Calculated properties

Task: estimate the hybrid DFT (HSE06) result for IrCo₅(010) surface in Cm, monoclinic (3.8 Å film).
Answer: work function φ 4.47 eV

Task: estimate the r2SCAN+rVV10 result for a Zr dopant on a Ti site in Ti₂Zn₅Sn in Pbam, orthorhombic (1 in 8).
Answer: substitution energy E_sub -0.31 eV

Task: estimate the DFT (r2SCAN) result for the (11-20) surface of Ni2Ga2Al in P-3m1 (4.0 Å film).
Answer: work function φ 4.70 eV

Task: estimate the DFT (r2SCAN) result for W substituting for Zr (site 1 of 2) in Hf4Zr3Ti in Pmn21 (1 in 12).
Answer: substitution energy E_sub 1.24 eV

Task: estimate the DFT (r2SCAN) result for BaPb₃(0001) surface in R3̄m, rhombohedral (22.6 Å film).
Answer: work function φ 3.05 eV

Task: estimate the DFT (PBEsol) result for SrCo₂Ga₅ in Immm, orthorhombic.
Answer: density of electronic states g(E) within roughly 0.4 eV on either side of the Fermi level 0.609 states/eV per atom

Task: estimate the DFT (r2SCAN) result for a Hg dopant on an In site (16-fold site) in Cu₇In₆ in R3̄m, rhombohedral (1 in 24).
Answer: substitution energy E_sub 0.19 eV

Q: What does BEEF-vdW give for the (100) surface of BaIrRhSi2 in I-4m2 (6.1 Å film)?
A: The density of electronic states g(E) within roughly 0.2 eV on either side of the Fermi level is 0.534 states/eV per atom.